HN(CH3)2 adsorbate on Mo(321) by rev-vdW-DF2 => shortest N-Mo distance (adsorbate N, surface Mo) 2.29 angstrom, d_C–N of the adsorbed species 1.48 angstrom